DFT results

According to G0W0@r2SCAN (with r2SCAN's spin-orbit coupling added), SrTeSe2 [Aea2] has a calculated lowest direct energy gap at the G0W0 level including spin–orbit interaction of 1.16 eV and a calculated minimum direct gap minus fundamental gap from G0W0 with spin-orbit coupling of 0.00 eV.